DFT results

compound & system & method & remark & stable charge state across the a-InGaZn₄O₇ band gap [e] \\
\hline
In substituting for Hf near the a-HfO₂/a-InGaZn₄O₇ interface & d = 5.8 Å from interface 1 into a-HfO₂, local coordination 7 × O & HISS & one site in one model; shallow levels aren't counted & -1 \\
O-deficient site (V_O) with added F close to the a-Al₂O₃/a-InGaZn₄O₇ interface & a-Al₂O₃ side of interface 1, d = 0.7 Å & r2SCAN & one site in one model; shallow levels aren't counted & 1 \\